| compound | system | method | remark | Bader charge of the reacting Zr atom at the transition state [e] | Bader charge of the reacting O atom at the transition state [e] | Bader charge of the reacting P atom at the transition state [e] | Bader charge of the reacting F atom at the transition state [e] |
|---|---|---|---|---|---|---|---|
| clean m-ZrO2(001) | etch step PF3(g) → F (on 2 Zr) + PF2 (on 1 O and 1 Zr), with the surface's Zr-O parted (PF3 breaking its P-F bond), in-plane supercell area: 1.07 nm2 | r2SCAN+rVV10 | the surface is metastable, as it has a lower form | 2.66 | -1.30 | 2.29 | -0.81 |